Computed values

## (110) CsCl-type TiOs surface
r2SCAN results
non-dissociative N₂ adsorption energy with the r2SCAN functional: -1.51 eV

## (101) Cu₂CdI₄ surface (No. 121)
optB86b-vdW results
E_vac − E_VBM: 5.38 eV